AM05 gives neutral nickel on the aluminum site (NiAl) (site 4 of 7) in Rh₃CoNi₃Al₇ (space group P1, #1) (28-atom supercell) a N(E) within ~0.4 eV of E_F of 0.550 states/eV per atom. r2SCAN+SOC gives neutral zirconium on the tin site (ZrSn) in Zr₆RhSn (space group Pm3̄, #200) (32-atom supercell) a N(E) within ~0.4 eV of E_F of 1.146 states/eV per atom.